Calculated properties

vdW-DF3-opt1 gives the (110) surface of VPd2Cu in P4/mmm (9.6 Å film) a WF of 4.87 eV.

PBEsol predicts that Lu_W in huanzalaite (MgWO4) (on 1 of 8 sublattice sites) has a net spin magnetic moment per cell of 3 μ_B and a maximum atom-resolved spin moment of 0.608 μ_B.

PBEsol gives Bi_Te (next to 3 Hf) in a sheet of ordered Hf0.75Ti0.25Te2 (on 1 of 24 sublattice sites) a substitution energy of 1.56 eV.

HISS predicts that As_Sb (5-fold site) in a sheet of F1 In1 S4 Sb2 (on 1 of 8 sublattice sites) has a calculated widest band gap in the vicinity of the Fermi level of 2.921 eV and a calculated energy separation between the highest filled and lowest empty states of 2.921 eV.

vdW-DF-C09 predicts that a (100)-oriented surface of tetragonal Mn1 Ti1 W2 in P4/nmm (8.6 Å slab) (remark: doubtful: it includes the strain energy of another functional's geometry) has a specific surface energy of 3.49 J/m².

GW (G₀W₀@HSE06) predicts that monoclinic Au1 Ba1 F6 Fe1 in C2 has a calculated band gap of 5.08 eV.

HSE06 predicts that V_Co[0] in cubic Co4 Sb12 Sn1 in Im-3 (34-atom cell, chemical potentials of the pure elements) (remark: doubtful: it includes the strain energy of another functional's geometry) has a defect formation energy of 1.51 eV.

r2SCAN predicts that rhombohedral C7 Ta6 Ti1 in R-3m has an E_form of -0.80 eV atom⁻¹.

PET-OMAD-S (machine-learned potential) predicts that C_i[0] in trigonal C1 Hf6 N2 in P-31m (27-atom cell, chemical potentials of the pure elements) has a defect formation energy of -1.54 eV.

r2SCAN predicts that tetragonal Br4 Cs2 I2 Ta1 in I4/mmm has an elastic constant C44 of 7.89 GPa, a Poisson's ratio (Hill) of 0.266, a polycrystalline longitudinal sound velocity of 1.985 km/s, a S-wave velocity of the polycrystalline material of 1.121 km/s and a Θ_D (elastic) of 109.7 K.

PBEsol predicts that an atomically thin sheet of trigonal As in P-3m1 (2L) has a calculated band gap of 0.86 eV. As measured, bulk As (amorphous) has a band gap of 1.18 eV (300 K).

r2SCAN gives orthorhombic Ag1 Au1 Cl2 Cs2 F4 in Fmmm an E_form of -1.75 eV atom⁻¹.

LDA gives an atomically thin sheet of monoclinic Hf1 S1 Se1 in C2/m (2L) a calculated minimum direct band gap of 0.697 eV.

PBEsol predicts that a (10-10)-oriented surface of hexagonal Co1 Ti5 in P63/mmc (4.7 Å slab) has a near-Fermi-level density of states (DOS, window half-width ≈ 0.2 eV) of 1.714 states/eV per atom.

optB88-vdW gives tetragonal double perovskite Cs2AgAuCl6 an E_form of -1.52 eV atom⁻¹.

PBEsol predicts that a (100)-oriented surface of orthorhombic ordered Rb0.5Li0.5Br in Immm (10.7 Å slab) has a specific surface energy of 0.24 J/m².